DFT results

M08-SO gives ZnHgTe2 (P3m1) a theoretical smallest valence-to-conduction band gap at the same k-point of 2.153 eV.